DFT results

When Bi₄SSeTe [P2₁/m, monoclinic] is calculated with r2SCAN+rVV10 (remark: doubtful: it includes the strain energy of another functional's geometry), the energy of mixing from Bi4Se2S and Bi4Te2S in the R-3m structure is 3.616 meV/atom.
When Bi8TeSe3S2 [Pm] is calculated with GFN1-xTB (tight binding), the energy of mixing from Bi4Se2S and Bi4Te2S in the R-3m structure is 2.473 meV/atom.